β-carborundum, gold atom occupying a silicon lattice site, 3C phase, S = 3/2 center with net charge 0 e, local symmetry close to Td by r²SCAN on HSE06 geometries → total spin population on the Au atoms 0.57 electrons, total spin population on the C atoms 2.17 electrons, total spin population on the Si atoms 0.26 electrons
amorphous oxide of In and Zn in the atomic ratio 5:1, O atom (neighbours Zn at 2.07 Å (which has 4 O), In at 2.20 Å (5 O), In at 2.21 Å (6 O), In at 2.27 Å (5 O)), sample 3, generated by quenching, no defect introduced, smeared by 1 eV, energy axis anchored to the peak position measured for ZnO by LAK with a full core hole on r²SCAN geometries (remark: such values missed their lab check; a learned potential made the glass) → O K-edge absorption threshold (taken at a cross-section of 0.25 Mb) 531.40 eV, centroid energy of the O K-edge absorption spectrum between 528 and 548 eV 538.03 eV, 1st peak energy in O K-XANES (of 3 peaks) 532.8 eV, O K-edge absorption peak energy (2nd of 3 peaks) 535.4 eV, E_peak (O K-edge absorption, peak 3 of 3) 538.6 eV